Computed values

shorted metal-ferroelectric-metal structure of Pca2_1 Hf₀.₅Zr₀.₅O₂(001) with Mo(110) as top and bottom electrodes, 8 cation planes thick, ordered alloy, bcc Mo strained to fit the film, single domain, polarization counted from cubic fluorite, with Si in place of all the outermost cations at its top interface, polarized away from the top interface | RPBE on r²SCAN+rVV10 geometries (remark: the same calculation in HSE06 missed its lab check) | electron injection barrier at the electrode from which the polarization points away: 1.49 eV
shorted Hf₀.₅Zr₀.₅O₂-based FeCAP (Pca21 phase, (111) orientation) with Pt(111) electrodes, 6 cation planes thick, ordered alloy, fcc Pt strained to fit the film, abrupt single-domain model, polarization counted from cubic fluorite, with 1 O removed for each outermost cation at its top interface, polarized toward the top interface | PBEsol with a finer k-mesh on r²SCAN+rVV10 geometries (remark: the same calculation in HSE06 missed its lab check; an electrode reconstructed; the film became polar in the plane at an interface) | electron injection barrier at the electrode from which the polarization points away: 1.91 eV | n-type SBH (polarization into the interface): 1.03 eV | φ_Bp at the interface where P points from the electrode into the film: 2.07 eV | hole injection barrier at the electrode to which the polarization points: 2.95 eV